DFT results

## (001) α-GaBr$_{2}$ surface (space group Pnna, #52), 10.0 Å slab
PBEsol results
ionization potential: 6.5 eV

## (001) ordered PbS$_{0.25}$Se$_{0.5}$Te$_{0.25}$ surface (space group C2/m, #12), 21.3 Å slab
HSE06@PBE results
ionization potential: 5.3 eV

## (11$\bar{2}$0) NaFeO$_{6}$I surface (space group P312, #149), 5.0 Å slab
PBEsol results
ionization potential: 6.3 eV

## (100) ordered CuIn$_{0.5}$Al$_{0.5}$S$_{2}$ surface (space group I$\bar{4}$2m, #121), 10.8 Å slab
r2SCAN results
ionization potential: 4.9 eV

## rubidium calcium bromide (Rb$_{2}$CaBr$_{4}$) (space group C2/m, #12), (110) surface plane, 8.2 Å slab
HISS results
ionization potential: 7.6 eV

## beryllium zinc selenide (Be$_{2}$Zn$_{3}$Se$_{5}$) (space group R3m, #160), (11$\bar{2}$0) surface plane, 5.8 Å slab
vdW-DF2 results
ionization potential: 6.1 eV

## Sb3AsSe6 (space group P21/m), sheet, 1 layer
rev-vdW-DF2 results
ionization potential: 5.1 eV

## potassium gold carbide (KAuC$_{2}$) (space group P4/mmm, #123), (110) surface plane, 6.0 Å slab
TPSS results
ionization potential: 4.9 eV

## MgZn3S3Se (space group P3m1), (11-20) surface, 5.8 Å film
PBEsol results
ionization potential: 6.0 eV

## (100) Ag$_{2}$ZnSiO$_{4}$ surface (space group I$\bar{4}$, #82), 7.4 Å slab
LDA results
ionization potential: 6.6 eV

## ordered GeSe$_{0.5}$Te$_{0.5}$ (space group P2$_{1}$/m, #11), two-dimensional (2D) nanosheet, 1L
HSE06 results
ionization potential: 4.4 eV

## AlGeP (space group P3m1), (11-20) surface, 3.9 Å film
TM results
ionization potential: 5.3 eV

## (100) ordered Cd$_{0.2}$Zn$_{0.8}$Se$_{0.8}$Te$_{0.2}$ surface (space group I$\bar{4}$m2, #119), 4.1 Å slab
HSE06 results
ionization potential: 6.0 eV

## (11$\bar{2}$0) ordered Mg$_{0.25}$Cd$_{0.5}$Zn$_{0.25}$S surface (space group R3m, #160), 4.0 Å slab
GAM results
ionization potential: 6.1 eV

## Hg2STe (space group I-42d), (110) surface, 4.4 Å film
r2SCAN results
ionization potential: 5.4 eV

## (010) CsPO$_{2}$H$_{2}$ surface (space group Pnma, #62), 9.9 Å slab
HSE06 results
ionization potential: 6.4 eV

## TlGeSbBr6 (space group P312), (11-20) surface, 10.7 Å film
r2SCAN results
ionization potential: 6.5 eV

## K-Pt compound K$_{2}$Pt (space group Fm$\bar{3}$m, #225), (311) surface plane, 11.3 Å slab
HSE06 results
ionization potential: 3.4 eV

## Pb4AsI5 (space group C2/m), (100) surface, 9.6 Å film
HISS+SOC results
ionization potential: 5.4 eV

## rubidium potassium rhodium chloride (Rb$_{2}$KRhCl$_{6}$) (space group P$\bar{3}$m1, #164), (10$\bar{1}$0) surface plane, 12.1 Å slab
rev-vdW-DF2 results
ionization potential: 5.2 eV

## (100) layered perovskite Sr$_{2}$RuO$_{4}$ surface, 7.7 Å slab
HISS+SOC results
ionization potential: 4.2 eV

## francium scandium selenide (FrScSe$_{2}$) (space group P6$_{3}$/mmc, #194), (11$\bar{2}$0) surface plane, 10.0 Å slab
PBEsol results
ionization potential: 3.9 eV

## Al5PSb4 (space group I-4), (100) surface, 19.0 Å film
PBEsol results
ionization potential: 4.8 eV

## (100) Cs$_{3}$H$_{2}$F surface (space group I4/mmm, #139), 6.5 Å slab
HSE06 results
ionization potential: 3.2 eV